Calculated properties

Task: estimate the r²SCAN result for Y$_2$NiRuAl [Imm2].
Answer: average Bader charge of Y 1.55 e, average Bader charge of Ni -1.63 e, average Bader charge of Ru -2.39 e and average Bader charge of Al 0.92 e

Q: What does r²SCAN give for Y$_4$Ni$_3$Ga [Pmm2]?
A: The average Bader charge of Y is 1.49 e, the average Bader charge of Ni is -1.51 e and the average Bader charge of Ga is -1.44 e.

Task: estimate the r²SCAN result for Ta$_{14}$NbV [Cmmm].
Answer: average Bader charge of Ta -0.03 e, average Bader charge of Nb 0.05 e and average Bader charge of V 0.38 e

Task: estimate the r²SCAN result for Sr2ScO4 [I4/mmm].
Answer: average Bader charge of Sr 1.60 e, average Bader charge of Sc 2.05 e and average Bader charge of O -1.31 e

Task: estimate the r²SCAN result for Sc3MgIr8 [P3m1].
Answer: average Bader charge of Sc 1.68 e, average Bader charge of Mg 1.64 e and average Bader charge of Ir -0.83 e

Q: What does r²SCAN give for VNiPd [Pmmn]?
A: The average Bader charge of V is 1.10 e, the average Bader charge of Ni is -0.47 e and the average Bader charge of Pd is -0.64 e.

Q: What does r²SCAN give for ZrNbNi$_2$Ge$_4$ [P4mm]?
A: The average Bader charge of Zr is 1.54 e, the average Bader charge of Nb is 1.12 e, the average Bader charge of Ni is -0.24 e and the average Bader charge of Ge is -0.55 e.

Task: estimate the r²SCAN result for CaAgSi [Imm2].
Answer: average Bader charge of Ca 1.37 e, average Bader charge of Ag -0.68 e and average Bader charge of Si -0.70 e

Q: What does r²SCAN give for AgGaSeS [Cc]?
A: The average Bader charge of Ag is 0.40 e, the average Bader charge of Ga is 1.21 e, the average Bader charge of Se is -0.73 e and the average Bader charge of S is -0.88 e.

Task: estimate the r²SCAN result for Mg5Zn3 [C2/m].
Answer: average Bader charge of Mg 1.42 e and average Bader charge of Zn -2.37 e

Task: estimate the r²SCAN result for Bi$_3$MnS$_6$ [P2$_1$/m].
Answer: average Bader charge of Bi 1.33 e, average Bader charge of Mn 1.34 e and average Bader charge of S -0.89 e

Q: What does r2SCAN+rVV10 give for RbSnP [P6$_3$mc]?
A: The average Bader charge of Rb is 0.72 e, the average Bader charge of Sn is 0.38 e and the average Bader charge of P is -1.11 e.